compound	space group	functional	result
In4IrS2	C2/m, monoclinic	r2SCAN+rVV10	ħω_p 2.67 eV; vF,rms 6.66 ×10⁵ m/s; electrical resistivity times electron MFP 48.3 ×10⁻¹⁶ Ω m²; plasma frequency along the direction where it is lowest 1.07 eV; largest principal value of ωp 3.49 eV; resistivity–mean free path product along the best axis 32.3 ×10⁻¹⁶ Ω m²
GaRu2B2	I4/mmm, tetragonal	r2SCAN	ħω_p 4.78 eV; vF,rms 5.00 ×10⁵ m/s; electrical resistivity times electron MFP 12.2 ×10⁻¹⁶ Ω m²; plasma frequency along the direction where it is lowest 1.53 eV; largest principal value of ωp 5.75 eV; resistivity–mean free path product along the best axis 8.89 ×10⁻¹⁶ Ω m²
BiPd7P2	I4/mmm, tetragonal	r2SCAN	ħω_p 4.20 eV; vF,rms 4.74 ×10⁵ m/s; electrical resistivity times electron MFP 14.3 ×10⁻¹⁶ Ω m²; plasma frequency along the direction where it is lowest 1.63 eV; largest principal value of ωp 5.01 eV; resistivity–mean free path product along the best axis 10.0 ×10⁻¹⁶ Ω m²
InZrPt2	Pmmn, orthorhombic	r2SCAN	ħω_p 4.07 eV; vF,rms 4.51 ×10⁵ m/s; electrical resistivity times electron MFP 14.4 ×10⁻¹⁶ Ω m²; plasma frequency along the direction where it is lowest 3.22 eV; largest principal value of ωp 4.59 eV; resistivity–mean free path product along the best axis 12.1 ×10⁻¹⁶ Ω m²
In2Pd4Hf3	P-3m1, trigonal	r2SCAN	ħω_p 2.22 eV; vF,rms 2.82 ×10⁵ m/s; electrical resistivity times electron MFP 30.6 ×10⁻¹⁶ Ω m²; plasma frequency along the direction where it is lowest 2.07 eV; largest principal value of ωp 2.49 eV; resistivity–mean free path product along the best axis 26.7 ×10⁻¹⁶ Ω m²
Zn2TiHf3	P4mm, tetragonal	r2SCAN	ħω_p 3.89 eV; vF,rms 3.76 ×10⁵ m/s; electrical resistivity times electron MFP 13.2 ×10⁻¹⁶ Ω m²; plasma frequency along the direction where it is lowest 2.79 eV; largest principal value of ωp 4.34 eV; resistivity–mean free path product along the best axis 10.8 ×10⁻¹⁶ Ω m²
CoMn2Cr	Fm-3m, cubic	r2SCAN	ħω_p 3.56 eV; vF,rms 4.16 ×10⁵ m/s; electrical resistivity times electron MFP 17.4 ×10⁻¹⁶ Ω m²; spin polarisation of the current 100 %
Mg4Pt5Sb4	R3m	r2SCAN	ħω_p 4.00 eV; vF,rms 5.70 ×10⁵ m/s; electrical resistivity times electron MFP 18.4 ×10⁻¹⁶ Ω m²; plasma frequency along the direction where it is lowest 2.98 eV; largest principal value of ωp 4.42 eV; resistivity–mean free path product along the best axis 15.2 ×10⁻¹⁶ Ω m²
PdPtAu2Sn6	P21/c	r2SCAN	ħω_p 3.69 eV; vF,rms 6.02 ×10⁵ m/s; electrical resistivity times electron MFP 23.3 ×10⁻¹⁶ Ω m²; plasma frequency along the direction where it is lowest 3.66 eV; largest principal value of ωp 3.72 eV; resistivity–mean free path product along the best axis 22.3 ×10⁻¹⁶ Ω m²
Al2Pt3Ti	P-3m1, trigonal	r2SCAN	ħω_p 4.02 eV; vF,rms 4.15 ×10⁵ m/s; electrical resistivity times electron MFP 13.8 ×10⁻¹⁶ Ω m²; plasma frequency along the direction where it is lowest 3.13 eV; largest principal value of ωp 4.39 eV; resistivity–mean free path product along the best axis 12.0 ×10⁻¹⁶ Ω m²
Ru6VNb5	Immm, orthorhombic	r2SCAN	ħω_p 3.92 eV; vF,rms 3.88 ×10⁵ m/s; electrical resistivity times electron MFP 13.9 ×10⁻¹⁶ Ω m²; plasma frequency along the direction where it is lowest 3.33 eV; largest principal value of ωp 4.68 eV; resistivity–mean free path product along the best axis 9.97 ×10⁻¹⁶ Ω m²
SnPdNb	P63/mmc, hexagonal	r2SCAN	ħω_p 3.03 eV; vF,rms 2.77 ×10⁵ m/s; electrical resistivity times electron MFP 16.7 ×10⁻¹⁶ Ω m²; plasma frequency along the direction where it is lowest 2.80 eV; largest principal value of ωp 3.46 eV; resistivity–mean free path product along the best axis 13.5 ×10⁻¹⁶ Ω m²
CuGe3Se4	Pmn21, orthorhombic	r2SCAN	ħω_p 3.47 eV; vF,rms 7.51 ×10⁵ m/s; electrical resistivity times electron MFP 33.3 ×10⁻¹⁶ Ω m²; plasma frequency along the direction where it is lowest 0.64 eV; largest principal value of ωp 5.95 eV; resistivity–mean free path product along the best axis 11.5 ×10⁻¹⁶ Ω m²
Ga4Rh3Mn	P4/mmm, tetragonal	r2SCAN	ħω_p 4.08 eV; vF,rms 5.73 ×10⁵ m/s; electrical resistivity times electron MFP 19.3 ×10⁻¹⁶ Ω m²; plasma frequency along the direction where it is lowest 3.95 eV; largest principal value of ωp 4.32 eV; resistivity–mean free path product along the best axis 17.5 ×10⁻¹⁶ Ω m²
Cu2Ir	C2/m, monoclinic	r2SCAN	ħω_p 4.91 eV; vF,rms 4.74 ×10⁵ m/s; electrical resistivity times electron MFP 10.4 ×10⁻¹⁶ Ω m²; plasma frequency along the direction where it is lowest 3.46 eV; largest principal value of ωp 5.82 eV; resistivity–mean free path product along the best axis 7.52 ×10⁻¹⁶ Ω m²
V2W4Mo	P1	r2SCAN	ħω_p 6.02 eV; vF,rms 6.89 ×10⁵ m/s; electrical resistivity times electron MFP 9.99 ×10⁻¹⁶ Ω m²; plasma frequency along the direction where it is lowest 5.79 eV; largest principal value of ωp 6.29 eV; resistivity–mean free path product along the best axis 9.49 ×10⁻¹⁶ Ω m²
AgPd6Fe2	C2/m, monoclinic	r2SCAN	ħω_p 4.83 eV; vF,rms 4.85 ×10⁵ m/s; electrical resistivity times electron MFP 13.1 ×10⁻¹⁶ Ω m²; plasma frequency along the direction where it is lowest 4.72 eV; largest principal value of ωp 5.04 eV; resistivity–mean free path product along the best axis 12.8 ×10⁻¹⁶ Ω m²
Li15MgCd4	P4/mmm	r2SCAN	ħω_p 6.05 eV; vF,rms 9.31 ×10⁵ m/s; electrical resistivity times electron MFP 12.9 ×10⁻¹⁶ Ω m²; plasma frequency along the direction where it is lowest 5.83 eV; largest principal value of ωp 6.15 eV; resistivity–mean free path product along the best axis 12.4 ×10⁻¹⁶ Ω m²
Y12Cu5In	Immm	r2SCAN	ħω_p 1.50 eV; vF,rms 1.71 ×10⁵ m/s; electrical resistivity times electron MFP 40.7 ×10⁻¹⁶ Ω m²; plasma frequency along the direction where it is lowest 1.25 eV; largest principal value of ωp 1.72 eV; resistivity–mean free path product along the best axis 31.2 ×10⁻¹⁶ Ω m²
AlPdIrMn	I-4m2, tetragonal	r2SCAN	ħω_p 3.19 eV; vF,rms 6.37 ×10⁵ m/s; electrical resistivity times electron MFP 31.5 ×10⁻¹⁶ Ω m²; plasma frequency along the direction where it is lowest 2.89 eV; largest principal value of ωp 3.72 eV; resistivity–mean free path product along the best axis 23.3 ×10⁻¹⁶ Ω m²
Sc6SiTe3S2	C2/m	r2SCAN	ħω_p 3.28 eV; vF,rms 4.36 ×10⁵ m/s; electrical resistivity times electron MFP 20.6 ×10⁻¹⁶ Ω m²; plasma frequency along the direction where it is lowest 1.93 eV; largest principal value of ωp 3.80 eV; resistivity–mean free path product along the best axis 15.4 ×10⁻¹⁶ Ω m²
ZnRhNiNb	I-4m2, tetragonal	r2SCAN	ħω_p 1.83 eV; vF,rms 2.41 ×10⁵ m/s; electrical resistivity times electron MFP 52.3 ×10⁻¹⁶ Ω m²; plasma frequency along the direction where it is lowest 1.39 eV; largest principal value of ωp 2.01 eV; resistivity–mean free path product along the best axis 47.3 ×10⁻¹⁶ Ω m²
YbMgTl2	Fm-3m	r2SCAN	ħω_p 4.32 eV; vF,rms 7.64 ×10⁵ m/s; electrical resistivity times electron MFP 21.6 ×10⁻¹⁶ Ω m²
Np2AgI8	C2/m, monoclinic	r2SCAN+rVV10	ħω_p 0.44 eV; vF,rms 0.92 ×10⁵ m/s; electrical resistivity times electron MFP 261 ×10⁻¹⁶ Ω m²; plasma frequency along the direction where it is lowest 0.14 eV; largest principal value of ωp 0.61 eV; resistivity–mean free path product along the best axis 139 ×10⁻¹⁶ Ω m²
Mg8GaAl2	Immm	r2SCAN	ħω_p 5.41 eV; vF,rms 8.55 ×10⁵ m/s; electrical resistivity times electron MFP 15.1 ×10⁻¹⁶ Ω m²; plasma frequency along the direction where it is lowest 5.27 eV; largest principal value of ωp 5.58 eV; resistivity–mean free path product along the best axis 14.6 ×10⁻¹⁶ Ω m²
Rh6Th2B	Fm-3m, cubic	r2SCAN	ħω_p 4.70 eV; vF,rms 4.28 ×10⁵ m/s; electrical resistivity times electron MFP 10.8 ×10⁻¹⁶ Ω m²; spin polarisation of the current -20 %
In4Mg3Ba2	Cmce, orthorhombic	r2SCAN	ħω_p 3.29 eV; vF,rms 4.85 ×10⁵ m/s; electrical resistivity times electron MFP 23.7 ×10⁻¹⁶ Ω m²; plasma frequency along the direction where it is lowest 2.72 eV; largest principal value of ωp 3.95 eV; resistivity–mean free path product along the best axis 18.1 ×10⁻¹⁶ Ω m²
TiTeSe	P21/m	r2SCAN+rVV10	ħω_p 1.81 eV; vF,rms 3.46 ×10⁵ m/s; electrical resistivity times electron MFP 57.3 ×10⁻¹⁶ Ω m²; plasma frequency along the direction where it is lowest 0.79 eV; largest principal value of ωp 2.20 eV; resistivity–mean free path product along the best axis 41.2 ×10⁻¹⁶ Ω m²
LaCu3Al2	Cmcm	r2SCAN	ħω_p 3.51 eV; vF,rms 4.36 ×10⁵ m/s; electrical resistivity times electron MFP 18.6 ×10⁻¹⁶ Ω m²; plasma frequency along the direction where it is lowest 3.38 eV; largest principal value of ωp 3.62 eV; resistivity–mean free path product along the best axis 17.1 ×10⁻¹⁶ Ω m²
Ag5RuLa6	Cmmm, orthorhombic	r2SCAN	ħω_p 3.57 eV; vF,rms 3.76 ×10⁵ m/s; electrical resistivity times electron MFP 15.5 ×10⁻¹⁶ Ω m²; plasma frequency along the direction where it is lowest 3.30 eV; largest principal value of ωp 3.87 eV; resistivity–mean free path product along the best axis 13.3 ×10⁻¹⁶ Ω m²
Fe4Ru8Ga3Ge	R-3m	r2SCAN	ħω_p 3.88 eV; vF,rms 3.85 ×10⁵ m/s; electrical resistivity times electron MFP 13.5 ×10⁻¹⁶ Ω m²; plasma frequency along the direction where it is lowest 2.41 eV; largest principal value of ωp 4.43 eV; resistivity–mean free path product along the best axis 10.4 ×10⁻¹⁶ Ω m²
Rh3Cu2Sb	P-3m1	r2SCAN	ħω_p 4.36 eV; vF,rms 4.01 ×10⁵ m/s; electrical resistivity times electron MFP 11.5 ×10⁻¹⁶ Ω m²; plasma frequency along the direction where it is lowest 3.67 eV; largest principal value of ωp 4.67 eV; resistivity–mean free path product along the best axis 10.4 ×10⁻¹⁶ Ω m²